Compound, System, Method, Remark, Result
amorphous-phase In2O3, "O atom (bonded to 3 In; 3.26 Å from the defect) at interstitial H (charge -1; as H on metal; nearest metals In at 1.8 Å, In at 2.0 Å, In at 2.9 Å, In at 3.1 Å and In at 3.1 Å)", LAK on r2SCAN geometries, such values missed their lab check; a learned potential made the glass; usually not the lowest form at this charge; includes a lasting rearrangement of the glass, ¹⁷O C_Q 3.39 MHz
amorphous gallium-zinc oxide (5:1 Ga:Zn), "O atom (bonded to 3 Ga; 3.86 Å from the defect) at an O vacancy (charge 0; the missing O was bonded to 3 Ga; nearest metals Ga at 1.4 Å, Ga at 1.6 Å, Ga at 2.0 Å, Ga at 2.8 Å and Zn at 3.1 Å)", HSE06 on r2SCAN geometries, such values missed their lab check; a learned potential made the glass, ¹⁷O C_Q 5.72 MHz
amorphous oxide with a metal composition of In:Ga:Zn = 5:1:3, "O atom (bonded to 1 In and 3 Zn; 2.63 Å from the defect) at interstitial H (charge -1; as H on metal; nearest metals In at 1.8 Å, In at 2.0 Å, Zn at 2.5 Å, Zn at 2.7 Å and In at 2.9 Å)", LAK on r2SCAN geometries, such values missed their lab check; a learned potential made the glass; usually not the lowest form at this charge, ¹⁷O C_Q 2.58 MHz
amorphous In-Zn oxide (In:Zn = 1:3), "O atom (bonded to 1 In and 3 Zn; 3.11 Å from the defect) at interstitial H (charge +1; as a hydroxyl; nearest metals Zn at 2.4 Å, Zn at 2.4 Å, Zn at 2.6 Å, Zn at 2.6 Å and In at 2.6 Å)", r2SCAN, such values missed their lab check; a learned potential made the glass, ¹⁷O C_Q -1.73 MHz; η (EFG) 0.13
amorphous In-Ga-Zn oxide (In:Ga:Zn = 1:2:1), "O atom (bonded to 3 Ga; 3.09 Å from the defect) at interstitial H (charge +1; as a hydroxyl; nearest metals Ga at 2.5 Å, Ga at 2.5 Å, Zn at 2.9 Å, In at 3.0 Å and In at 3.9 Å)", HSE06 on r2SCAN geometries, such values missed their lab check; a learned potential made the glass, ¹⁷O C_Q 4.21 MHz
amorphous indium-gallium oxide (2:1 In:Ga), "O atom (bonded to 3 In and 1 Ga at 1.85 to 2.54 Å), defect-free, melt-quenched sample 7", r2SCAN, such values missed their lab check; a learned potential made the glass, ¹⁷O C_Q 3.56 MHz; η (EFG) 0.28
amorphous indium-gallium oxide (1:1 In:Ga), "O atom (bonded to 2 In and 1 Ga at 1.82 to 2.34 Å), defect-free, melt-quenched sample 6", HSE06 on r2SCAN geometries, such values missed their lab check; a learned potential made the glass, ¹⁷O C_Q 3.85 MHz
amorphous In-Ga-Zn oxide (In:Ga:Zn = 2:3:1), "O atom (bonded to 3 Ga; 2.45 Å from the defect) at an O vacancy (charge 0; the missing O was bonded to 2 Ga and 1 Zn; nearest metals Ga at 0.9 Å, Ga at 2.0 Å, Zn at 2.2 Å, Zn at 2.9 Å and Ga at 3.2 Å)", LAK on r2SCAN geometries, such values missed their lab check; a learned potential made the glass; includes a lasting rearrangement of the glass, ¹⁷O C_Q 5.10 MHz
amorphous indium-zinc oxide (5:1 In:Zn), "O atom (bonded to 4 In at 2.18 to 2.31 Å), defect-free, melt-quenched sample 6", HSE06 on r2SCAN geometries, such values missed their lab check; a learned potential made the glass, ¹⁷O C_Q 1.96 MHz
amorphous-phase Ga2O3, "O atom (bonded to 3 Ga; 3.90 Å from the defect) at an O vacancy (charge +2; the missing O was bonded to 4 Ga; nearest metals Ga at 2.1 Å, Ga at 2.1 Å, Ga at 2.3 Å, Ga at 2.4 Å and Ga at 3.1 Å)", HSE06 on r2SCAN geometries, such values missed their lab check; a learned potential made the glass, ¹⁷O C_Q 5.95 MHz
amorphous Ga-Zn oxide (Ga:Zn = 1:5), "O atom (bonded to 1 Ga and 3 Zn at 1.97 to 2.00 Å), defect-free, quenched sample 6", HSE06 on r2SCAN geometries, "such values missed their lab check; a learned potential made the glass; the sign means little, as η is near 1", ¹⁷O C_Q 2.93 MHz
amorphous oxide with a metal composition of In:Ga:Zn = 3:1:1, "O atom (bonded to 1 In, 1 Ga and 2 Zn; to 2 In, 1 Ga and 2 Zn without the defect; 2.73 Å from the defect) at interstitial H (charge -1; as H on metal; nearest metals Zn at 1.7 Å, In at 1.8 Å, Zn at 2.8 Å, Ga at 3.1 Å and In at 3.2 Å)", HSE06 on r2SCAN geometries, such values missed their lab check; a learned potential made the glass; usually not the lowest form at this charge, ¹⁷O C_Q 3.20 MHz
amorphous In-Ga-Zn oxide (In:Ga:Zn = 3:2:1), "O atom (bonded to 3 In and 1 Zn; 2.92 Å from the defect) at interstitial H (charge +1; as a hydroxyl; nearest metals In at 2.4 Å, In at 2.6 Å, Ga at 3.0 Å, In at 3.1 Å and In at 3.3 Å)", HSE06 on r2SCAN geometries, such values missed their lab check; a learned potential made the glass, ¹⁷O C_Q 1.88 MHz
amorphous oxide with a metal composition of In:Ga:Zn = 1:4:1, "O atom (bonded to 1 In and 2 Ga; 2.76 Å from the defect) at an O vacancy (charge 0; the missing O was bonded to 1 In and 2 Ga; nearest metals Ga at 1.3 Å, In at 1.9 Å, Ga at 2.0 Å, Zn at 3.3 Å and Ga at 3.4 Å)", LAK on r2SCAN geometries, such values missed their lab check; a learned potential made the glass, ¹⁷O C_Q 4.78 MHz
amorphous InGaZnO4, "O atom (bonded to 1 In, 1 Ga and 2 Zn; 3.69 Å from the defect) at interstitial H (charge +1; as a hydroxyl; nearest metals Ga at 2.5 Å, Ga at 2.5 Å, In at 2.8 Å, In at 2.8 Å and Ga at 3.2 Å)", r2SCAN, such values missed their lab check; a learned potential made the glass; includes a lasting rearrangement of the glass, ¹⁷O C_Q 2.18 MHz; η (EFG) 0.71
amorphous indium-zinc oxide (2:1 In:Zn), "O atom (bonded to 2 In and 2 Zn at 2.01 to 2.38 Å), defect-free, melt-quenched sample 7", r2SCAN, such values missed their lab check; a learned potential made the glass, ¹⁷O C_Q 3.16 MHz; η (EFG) 0.09